{"compound": "alpha-Al2O3", "system": "C(i), total magnetization (μB): 1 for q = -1, 0 for q = -2", "method": "HSE06", "ΔQ (-1/-2) [amu^½ Å]": 2.74, "largest shift in atomic position between the relaxed -1 and -2 charge states [Å]": 0.35}
{"compound": "monoclinic HfO2", "space_group": "P2_1/c, monoclinic", "system": "Cd(Hf), total magnetization (μB): 0 for q = 0, 1 for q = -1", "method": "HSE06", "remark": "one charge is never the lowest (negative U)", "ΔQ (0/-1) [amu^½ Å]": 4.32, "largest shift in atomic position between the relaxed 0 and -1 charge states [Å]": 0.65}
{"compound": "beta-Si3N4", "space_group": "P63/m", "system": "S on N's site, on the N site with 3 Si neighbours at a mean 1.74 Å, net spin 1 μB at charge -2 and 0 μB at charge -3, in a metastable form at charge -2", "method": "HISS", "remark": "it has rearranged away from the named sites; one charge is never the lowest (negative U)", "ΔQ (-2/-3) [amu^½ Å]": 4.33, "largest shift in atomic position between the relaxed -2 and -3 charge states [Å]": 0.58}
{"compound": "diamond cubic Si", "space_group": "Fd-3m, cubic", "system": "Be(Si), total magnetization (μB): 1 for q = -1, 0 for q = -2", "method": "HSE06", "ΔQ (-1/-2) [amu^½ Å]": 1.06, "largest shift in atomic position between the relaxed -1 and -2 charge states [Å]": 0.10}
{"compound": "beta-Ga2O3", "space_group": "C2/m, monoclinic", "system": "As(O), O site with Ga coordination number 3 and average bond distance 1.91 Å, supercell moment 0 μB for charge +1, 1 μB for charge 0, metastable atomic arrangement for charge +1", "method": "HSE06", "remark": "one charge is never the lowest (negative U)", "ΔQ (+1/0) [amu^½ Å]": 4.96, "largest shift in atomic position between the relaxed +1 and 0 charge states [Å]": 0.71}
{"compound": "wurtzite GaN", "space_group": "P6_3mc, hexagonal", "system": "Na(Ga), total magnetization (μB): 3 for q = +1, 2 for q = 0", "method": "DD-r2SCAN", "remark": "the spin is unsure", "ΔQ (+1/0) [amu^½ Å]": 1.78, "largest shift in atomic position between the relaxed +1 and 0 charge states [Å]": 0.12}
{"compound": "monoclinic ZrO2", "system": "Ru(Zr), total magnetization (μB): 2 for q = 0, 1 for q = -1", "method": "HSE06", "ΔQ (0/-1) [amu^½ Å]": 1.41, "largest shift in atomic position between the relaxed 0 and -1 charge states [Å]": 0.13}
{"compound": "4H-SiC", "system": "Os(Si), Si k-site, spin moment 1 μB at q = +1, 0 μB at q = 0, not the ground-state structure at q = 0 but a metastable one", "method": "r2SCAN", "ΔQ (+1/0) [amu^½ Å]": 0.51, "largest shift in atomic position between the relaxed +1 and 0 charge states [Å]": 0.03}
{"compound": "HfZrO4", "space_group": "Pc", "system": "interstitial H, net spin 1 μB at charge 0 and 0 μB at charge -1", "method": "r2SCAN", "remark": "one charge is never the lowest (negative U)", "ΔQ (0/-1) [amu^½ Å]": 5.63, "largest shift in atomic position between the relaxed 0 and -1 charge states [Å]": 0.63}
{"compound": "alpha-quartz SiO2", "space_group": "P3_221, trigonal", "system": "Os(Si), overall spin moment 3 μB when the defect charge is -1, 2 μB when it is -2, metastable arrangement when it is -2", "method": "r2SCAN", "ΔQ (-1/-2) [amu^½ Å]": 4.24, "largest shift in atomic position between the relaxed -1 and -2 charge states [Å]": 0.38}
{"compound": "zinc blende SiGe", "space_group": "F-43m, cubic", "system": "Fe(i), chemically ordered alloy, total spin moment of 3 μ_B in the +1 charge state and 2 μ_B in the 0 charge state", "method": "DD-r2SCAN", "ΔQ (+1/0) [amu^½ Å]": 1.55, "largest shift in atomic position between the relaxed +1 and 0 charge states [Å]": 0.12}
{"compound": "interstitial H near the interface of SiO2 on Si(001) under 1.5% biaxial compression", "system": "amorphous SiO2 layer, 5.7 Å away from interface 1, bonded to 1 oxygen when the charge is +1 and to 1 silicon when it is -1", "method": "HSE06", "remark": "one site in one model; one charge is only metastable; this method missed its lab check; includes rebonding", "ΔQ (+1/0) [amu^½ Å]": 4.9}